TlScF6 [R-3] by PBEsol → density 4.611 g/cm3, average nearest-neighbor distance 2.030 angstrom, cell parameter a 5.594 angstrom, unit-cell edge length c 14.48 angstrom, mean Sc-site bond distance (CN = 6) 2.011 angstrom
aluminum silver gold oxide (Al2AgAuO4) [P-6m2] by r2SCAN → density 7.932 g/cm3, average nearest-neighbor distance 1.967 angstrom, cell parameter a 2.889 angstrom, unit-cell edge length c 12.24 angstrom
copper indium sulfide (Cu3InS6) [Cmmm] by PBEsol → density 4.649 g/cm3, average nearest-neighbor distance 2.320 angstrom, cell parameter a 8.955 angstrom, b-axis length 10.61 angstrom, unit-cell edge length c 3.742 angstrom, average distance from the S site to its first coordination shell 2.342 angstrom
barium manganese molybdenum oxide (Ba2MnMoO6) [P4/mmm] by r2SCAN → density 6.499 g/cm3, average nearest-neighbor distance 2.119 angstrom, cell parameter a 3.982 angstrom, unit-cell edge length c 8.404 angstrom, mean Mo-site bond distance (CN = 6) 1.957 angstrom
SiH4 [I-43m] by HSE06+D3 → density 0.754 g/cm3, average nearest-neighbor distance 1.481 angstrom, mean Si-site bond distance (CN = 4) 1.481 angstrom
ordered Si0.2Ge0.8 [R-3m] by r2SCAN → density 4.762 g/cm3, average nearest-neighbor distance 2.427 angstrom, cell parameter a 3.975 angstrom, unit-cell edge length c 48.70 angstrom, mean Si-site bond distance (CN = 4) 2.408 angstrom
Y-Ni-Zn-Ga compound Y4Ni2ZnGa [R-3m] by r2SCAN → density 6.025 g/cm3, average nearest-neighbor distance 2.998 angstrom, cell parameter a 4.908 angstrom, unit-cell edge length c 24.11 angstrom, mean Ni-site bond distance (CN = 14) 3.207 angstrom
CoNiMn2 [P-6m2] by r2SCAN → density 9.240 g/cm3, average nearest-neighbor distance 2.417 angstrom, cell parameter a 2.440 angstrom, unit-cell edge length c 15.87 angstrom, mean Mn-site bond distance (CN = 12) 2.436 angstrom